Sc2Zn2Sn [P4/mbm], neutral vacant tin site, 30-atom host supercell, chemical potentials taken from the elemental phases by PET-OMat-S (machine-learned potential) => formation enthalpy 2.26 eV
yavapaiite-type BaZrP2O8, neutral native oxygen interstitial, 36-atom host supercell, chemical potentials taken from the elemental phases by r2SCAN+D3(BJ)-ATM => formation enthalpy 1.73 eV
Ta3CrAl2C2 [P3m1], neutral tantalum-on-chromium antisite defect, 32-atom host supercell, chemical potentials taken from the elemental phases by PBEsol => formation enthalpy -0.59 eV
Ra2YMoO6 [Fm-3m], neutral vacant oxygen site, 30-atom host supercell, chemical potentials taken from the elemental phases by r²SCAN => formation enthalpy 6.29 eV
SrCu2GeS4 [P3221], neutral sulfur-on-copper antisite defect, 24-atom host supercell, chemical potentials taken from the elemental phases by mBEEF (remark: doubtful: it includes the strain energy of another functional's geometry) => formation enthalpy 1.86 eV
InGa5Al2Sb8 [P1], neutral Sb vacancy (site 2 of 8), 32-atom cell, from the pure elements by r2SCAN+D3(BJ)-ATM (remark: doubtful: it includes the strain energy of another functional's geometry) => formation enthalpy 2.78 eV
AgCu2Zn3 [P4/mmm], neutral silver-on-zinc antisite defect (14-fold site), 24-atom host supercell, chemical potentials taken from the elemental phases by rev-vdW-DF2 (remark: doubtful: it includes the strain energy of another functional's geometry) => formation enthalpy 0.52 eV
Cd4Hg3S6Se [R3m], neutral vacant mercury site (next to 1 S and 3 Se), 42-atom host supercell, chemical potentials taken from the elemental phases by BEEF-vdW (remark: doubtful: it includes the strain energy of another functional's geometry) => formation enthalpy 1.16 eV
CaNi4Al8 [C2/m], neutral vacant aluminum site (14-fold site), 26-atom host supercell, chemical potentials taken from the elemental phases by r²SCAN => formation enthalpy 1.95 eV
Zr2Pd4ZnAl [P-3m1], neutral Zn vacancy, 72-atom cell, from the pure elements by r2SCAN+D3(BJ) => formation enthalpy 1.62 eV
SrMg6In6 [C2/m], neutral Mg vacancy (site 2 of 2), 26-atom cell, from the pure elements by r²SCAN => formation enthalpy 0.70 eV
SrAu10Zn2 [P-1], neutral zinc-on-gold antisite defect (site 2 of 6), 26-atom host supercell, chemical potentials taken from the elemental phases by r²SCAN => formation enthalpy -0.47 eV
SrLaGa2 [P-1], neutral Sr interstitial, 32-atom cell, from the pure elements by PET-MAD-S 1.6 (machine-learned potential) => formation enthalpy 2.19 eV
Mg4YCu2 [R-3m], neutral carbon at an interstitial site, 28-atom host supercell, chemical potentials taken from the elemental phases by PET-MAD-S 1.6 (machine-learned potential) => formation enthalpy 0.59 eV
Al3NP2 [P3m1], neutral N vacancy (4-fold site), 36-atom cell, from the pure elements by LDA (remark: doubtful: it includes the strain energy of another functional's geometry) => formation enthalpy 3.39 eV
CaMgRh2Ge2 [C2/m], neutral vacant calcium site, 24-atom host supercell, chemical potentials taken from the elemental phases by LDA (remark: doubtful: it includes the strain energy of another functional's geometry) => formation enthalpy 3.82 eV
V3Ru [Fm-3m], neutral Ru vacancy, 32-atom cell, Ru-rich by r²SCAN (remark: doubtful) => formation enthalpy 4.85 eV
TiSiO4 (titanium orthosilicate) [P63mc], neutral vacant oxygen site (site 1 of 2), 36-atom host supercell, chemical potentials taken from the elemental phases by r²SCAN => formation enthalpy 5.94 eV
TiSn2PtSe8 [P2/m], neutral platinum-on-selenium antisite defect (next to 2 Sn and 1 Ti), 24-atom host supercell, chemical potentials taken from the elemental phases by rVV10 => formation enthalpy 0.68 eV
A-site-ordered spinel CuGaCr4S8, neutral copper-on-sulfur antisite defect (next to 3 Cr and 1 Cu), 28-atom host supercell, chemical potentials taken from the elemental phases by PBEsol (remark: not the ground state) => formation enthalpy 3.36 eV
BaMg4Ge3 [P4/mmm], neutral magnesium-on-germanium antisite defect (8-fold site), 32-atom host supercell, chemical potentials taken from the elemental phases by BEEF-vdW (remark: doubtful: it includes the strain energy of another functional's geometry) => formation enthalpy 2.07 eV
Mg2Cd3S4Te [R3m], neutral vacant magnesium site (next to 1 S and 3 Te), 40-atom host supercell, chemical potentials taken from the elemental phases by rMS-RPBEl (remark: doubtful: it includes the strain energy of another functional's geometry) => formation enthalpy 3.24 eV
Hf2SnS4Se2 [P3m1], neutral selenium-on-sulfur antisite defect (site 4 of 4), 36-atom host supercell, chemical potentials taken from the elemental phases by GAM (remark: doubtful: it includes the strain energy of another functional's geometry) => formation enthalpy 0.54 eV
Rb2PdF2Cl2 [Pmm2], neutral vacant chlorine site, 28-atom host supercell, chemical potentials taken from the elemental phases by SevenNet-0 (machine-learned potential) => formation enthalpy 1.50 eV